Calculated properties

Compound & Symmetry & System & Functional & Result \\
\hline
GeAsS & P-1 & - & TASK & theoretical TASK lowest direct band gap minus fundamental band gap 0.77 eV \\
CuMg30MnO32 & P4/mmm & temperature: 300 & r²SCAN+U & relative weight of four-phonon processes in the scattering of heat-conducting phonons at 300 K (r2SCAN+U Boltzmann transport) 7.1 %; thermal-conductivity-weighted median phonon mean free path Λ50 at 300 K (Boltzmann transport, r2SCAN with Hubbard U) 363.1 nm \\
chalcopyrite CuBSe2 & I-42d & - & DFT-HSE06 & theoretical bandgap 2.40 eV \\
Fe2NiB & I-4 & (110) surface & DFT-r2SCAN & surface energy γ 2.35 J/m2 \\
Mo2MnB2 & P4/mbm & - & DFT-r2SCAN & shear modulus μ 191 GPa; modulus of elasticity 467 GPa \\
Heusler Rh2CuSn & Fm-3m & - & DFT-r2SCAN & r2SCAN electron-phonon resistivity at 300 K in the lowest-resistivity direction 4.76 micro-ohm cm; r2SCAN electrical resistivity anisotropy ratio (max/min) 1.00; phonon-limited resistivity at 77 K from the Ziman formula (r2SCAN) 0.81 micro-ohm cm; r2SCAN phonon-limited TCR at 300 K 0.356 % per K; electron transport lifetime τtr at 300 K (Drude model, r2SCAN) 39.7 fs; plasma energy ħω_p (r2SCAN) 5.09 eV \\
Cs3LaBi2O6 & P-3m1 & - & Boltzmann equation in r²SCAN+rVV10 & relative coherence contribution to the lattice thermal conductivity at 300 K (dispersion-corrected r2SCAN) 8.00 %; κL anisotropy (max/min) at 300 K from the r²SCAN phonon BTE 2.02; r2SCAN BTE phonon thermal conductivity κph in the direction of poorest heat conduction at 300 K 1.17 W m⁻¹ K⁻¹; mean relative phonon linewidth at 300 K (dispersion-corrected r2SCAN) 3.0 %; κl,avg (300 K, phonon BTE, r2SCAN) 1.96 W m⁻¹ K⁻¹ \\
Al2FeSc6 & Fm-3m & - & DFT-r2SCAN & r²SCAN fraction of the positive part of CTE(300 K) compensated by modes with γi < 0 2 %; r2SCAN full-QHA average linear CTE at 300 K 13.3 ×10⁻⁶ K⁻¹; r2SCAN estimate of the isochoric thermal pressure slope dP_th/dT at high T 2.45 MPa/K \\
FeCo2 & P4/mmm & (110) surface & DFT-r2SCAN & surface energy γ 2.55 J/m2 \\
CdSrGe & Pnma & - & DFT-r2SCAN & magnetization M 0.00 μB per atom \\
Sr3WO6 & Fm-3m & - & DFT-r2SCAN & mean atomic volume 15.3 Å³/atom \\
Sr2Mn2Sb2O & P63/mmc & - & r²SCAN+rVV10 & mean atomic volume 24.7 Å³/atom \\